1. MnGaO₃ (manganese gallium oxide) [Ibca]: DFT (r2SCAN) volume per atom 10.2 A^3/atom
2. Mo₂W₂C₃O₂(112̄3) surface [R3̄m]: DFT (r2SCAN) specific surface energy 3.37 J/m^2